CuNi9O10(1 0 -3) surface [P-1, #2] by r2SCAN+U → surface formation energy 1.1 J/m2
CuAlSn2O6 [C2/m] by r2SCAN+rVV10 → mean atomic volume 12 A^3/atom
Hf2MoO7 [P-1, #2] by r2SCAN+rVV10 → mean atomic volume 12 A^3/atom
ZnNiSb2O5 [P1, #1] by r2SCAN+U+rVV10 → magnetization M 0.0 μB/atom
FeMoO3 [R-3, #148], start: HSE06 by spin-polarised G0W0@HSE06 → E(lowest unoccupied d) − E_CBM (G₀W₀/HSE06) 0.00 eV
Ni2Ga2O5 [P2] by r2SCAN+U (remark: the magnetic order is undecided) → maximum magnetic moment on an individual atom 1.70 μB, saturation magnetic polarisation J_s 0.07 T, min(E_non-FM) − E_FM -51 meV per magnetic atom
Ruddlesden-Popper Sr3Fe2O6 by HSE06 hybrid DFT → mean atomic volume 14 A^3/atom
chromium monoboride(0 1 0) surface [Cmcm, #63] by r2SCAN meta-GGA → surface formation energy 2.9 J/m2
Na2BaIn4Bi2Sb2 [R-3m, #166] by r2SCAN+rVV10 → modulus of rigidity 18 GPa, tensile modulus 45 GPa
CuSc2O4 [P2_1/c, #14] by r2SCAN meta-GGA → E_compound − E_competing phases 89 meV/atom, cohesive energy (E_coh) 6.22 eV/atom
K2NaYAl2V8Si14O46 [P1, #1] by r2SCAN+U+rVV10 (remark: the magnetic order is undecided) → magnetization M 0.1 μB/atom
AlGe2N3 [P3m1, #156] by r2SCAN meta-GGA → density 4.64 g/cm^3, E_compound − E_competing phases 168 meV/atom, cohesive energy (E_coh) 4.76 eV/atom